vdW-DF-cx gives KZrO$_{3}$ (C2/m, monoclinic) a cell volume per atom of 14 Å3/atom.